DFT results

Compound	Space group	Case	Theory	Remark	Result
In₂Ag₂SeS₃	#5	substitutional samarium on the silver site	r2SCAN+rVV10 with HSE06 band edges	further charges may be stable; 4f levels left out	transition level above valence band (+2/+1) 1.27 eV; transition level below conduction band (+2/+1) 0.07 eV; transition level above valence band (+1/0) 1.33 eV; transition level below conduction band (+1/0) 0.02 eV
Y1.25Sc3.75Ge3	P6_3/mcm, hexagonal	random alloy	r2SCAN meta-GGA	-	mixing energy 27.4 meV/atom; interaction parameter 0.234 eV per shared site; density 4.82 g/cm³; volume above Vegard's law 0.5 %